RuH (Fm-3m, no. 225), (110)-oriented surface, d_slab = 8.4 Å by PBEsol -> vacuum work function 4.5 eV
La2GeMoO8 (I-4, no. 82) by PBEsol -> theoretical widest band gap in the vicinity of the Fermi level 2.554 eV, theoretical E_LUMO − E_HOMO 2.554 eV
Zr4SiC2P (P-6m2), (11-20) surface, 6.7 Å film by HSE06 (remark: doubtful: it includes the strain energy of another functional's geometry) -> γ_surf 2.1 J/m²
Fe2Pt9Ag (P4/mmm, no. 123), neutral Pt vacancy defect (Vac_Pt) (site 1 of 4), periodic cell with 48 atoms by PBEsol -> average outward displacement of the defect's nearest neighbors -0.040 Å, maximum displacement of a host atom from its unrelaxed position 0.148 Å
FePtCu2 (I-4m2), Pd substituting for Pt, 1 in 8 by r²SCAN -> DOS near EF (about ±0.4 eV) 0.565 states/eV per atom, spin polarization near EF -56.34 %, net spin magnetisation per cell 29.29 Bohr magnetons, largest local magnetic moment (spin contribution) 3.342 Bohr magnetons
C14 TiZn2 (P6_3/mmc, no. 194) by PBEsol -> magnetization M 0.4 μ_B/atom
RhNi5In3Sn3 (Pmm2), Ga substituting for Sn (next to 3 In, 4 Ni and 2 Rh), 1 in 6 by PBEsol -> substitution energy E_sub -0.1 eV
ScZrCu4Ga2 (P-6m2, no. 187) by r²SCAN -> DOS near EF (about ±0.4 eV) 0.418 states/eV per atom
CaAgCu3Ni (Cm, no. 8) by PBEsol+DMFT -> maximum PM-phase persistent d-shell moment 0.098 Bohr magnetons, max. d-shell μ_inst 0.933 Bohr magnetons, quasiparticle mass renormalization 1.191
YSi3 (I4/mmm, no. 139), Mo-on-Y substitution (Mo_Y) (12-fold site), 1/8 substitution by LDA (remark: doubtful: it includes the strain energy of another functional's geometry) -> substitution energy E_sub 3.3 eV
RbKBa4Bi2O10 (C2/m) by PBEsol -> Voigt–Reuss–Hill shear modulus 27.86 GPa, E_Hill 74.35 GPa, maximum phonon frequency at Γ (simulation cell) 615.1 1/cm, mixing enthalpy with respect to Immm KBa2BiO5 and Immm RbBa2BiO5 -0.267 meV/atom, Poisson's ratio (Hill) 0.334, isotropic aggregate VP 4.249 km/s
RhNbO4, (001)-oriented slab, thickness t ≈ 13 Å (ordered-cell indices) by r²SCAN -> valence band maximum below the vacuum level 6.0 eV
Hf3Al2, (100) film, about 11 Å thick, with Sn for the outermost Al by PBEsol -> theoretical E_gap 0.0 eV
ScAlTiO5 (Cmc2_1, no. 36), N-on-O substitution (N_O) (site 4 of 5), 1/30 substitution by DD-RSH-CAM -> theoretical widest band gap in the vicinity of the Fermi level 3.869 eV, theoretical E_LUMO − E_HOMO 3.869 eV, net spin magnetisation per cell 1 Bohr magnetons, largest local magnetic moment (spin contribution) 0.591 Bohr magnetons
Hf2CSb (R-3m, no. 166), (11-20)-oriented surface, d_slab = 5.1 Å by SOGGA -> DOS near EF (about ±0.2 eV) 0.747 states/eV per atom
rock-salt InAs (Fm-3m, no. 225), Ni-on-In substitution (Ni_In), 1/16 substitution by HSE06 (remark: doubtful) -> substitution energy E_sub 0.1 eV